Within r2SCAN on HSE06 geometries, C on N's site next to O on N's site in wurtzite AlN (P63mc) (charge +1, spin 1/2, about C1 symmetry, nucleus: Al with 3 N at 1.87 to 1.91 Å and 1 C at 1.95 Å, 1.95 Å from the atom with the most spin) (remark: the isotropic part lacks core polarization) is found to have an isotropic component of the aluminum-27 hyperfine interaction of -2.08 MHz and a ²⁷Al anisotropic hyperfine constant b (A∥ = a + 2b) of 6.88 MHz.